Computed values

According to rev-vdW-DF2, BeAu2SiC2 (P-6m2) has a ΔH_f of 0.69 eV/atom.
According to rSCAN, MgCdIn4Se8 (F-43m) (remark: doubtful: it includes the strain energy of another functional's geometry) has a ΔH_f of -0.81 eV/atom.
At the GGA-PBE level, Ni2CoMn (C2/m) (remark: doubtful) shows a ΔH_f of 0.02 eV/atom.
According to SevenNet-l3i5 (machine-learned potential), NaSb2NbO6 (P4mm) has a ΔH_f of -1.63 eV/atom.